CH<sub>3</sub>CHCH<sub>2</sub>* dissociation to CH<sub>2</sub>CHCH<sub>2</sub>* + H* at the (110) surface of molybdenum / rev-vdW-DF2 (remark: this method missed its lab check) / E<sub>a</sub> from the adsorbed reactant 0.32 eV / E<sub>TS</sub> − E(gas-phase reactant) -1.42 eV
CH<sub>3</sub>F(ads) → CH<sub>3</sub>(ads) + F(ads) on hexagonal MoSi<sub>2</sub>(10-11) (Si termination) / optB88-vdW//rev-vdW-DF2 (remark: the same calculation in rev-vdW-DF2 missed its lab check) / E<sub>a</sub> from the adsorbed reactant 0.71 eV / E<sub>TS</sub> − E(gas-phase reactant) 0.42 eV